Calculated properties

CrNbC₂ in R3̄m by revPBE -> density of states within about 0.2 eV of the Fermi level 0.516 states/eV per atom, mean Fermi velocity 3.748 10⁵ m/s, spin polarisation near the Fermi level 29.99 %, largest spin moment on one atom 1.647 μB
Nb₂CN in Pmm2 by DFT-PBE -> density of states within about 0.2 eV of the Fermi level 0.551 states/eV per atom, mean Fermi velocity 3.612 10⁵ m/s
FeCoNi2 in Cmmm by PW91 -> density of states within about 0.2 eV of the Fermi level 0.783 states/eV per atom, mean Fermi velocity 3.217 10⁵ m/s, spin polarisation near the Fermi level -60.10 %, largest spin moment on one atom 2.720 μB
HfSi in Cmmm, constrained to the TiSi lattice by DFT-PBE -> density of states within about 0.2 eV of the Fermi level 0.322 states/eV per atom